Formula & Symmetry & Theory & Remark & Formation energy [eV per atom] \\
\hline
hexagonal CdGeAs$_{4}$O$_{2}$ & P-6m2, #187 & MACE-MPA-0 (machine-learned potential) & doubtful: it relaxed to a cell whose proportions differ from the given one's by over 8% & -0.02 \\
tetragonal Ag$_{2}$CuSn & I-4m2, #119 & rVV10 & - & 0.08 \\
tetragonal MoCSi & I4mm, #107 & PET-MAD-S 1.6 (machine-learned potential) & - & 0.34 \\
rhombohedral lutetium chromite & R-3c, #167 & DFT (PBEsol) & doubtful: it includes the strain energy of another functional's geometry & -2.73 \\